At the HSE06 with spin-orbit coupling level, Si2Te (No. 63) shows a bandgap calculated using HSE06 with SOC of 0.06 eV and a signed inversion gap at the HSE06 level (positive if normal, negative if inverted) of 0.49 eV. At the HSE06 with spin-orbit coupling level, AgPtO2 (No. 10) shows a bandgap calculated using HSE06 with SOC of 1.74 eV and a signed inversion gap at the HSE06 level (positive if normal, negative if inverted) of 2.07 eV.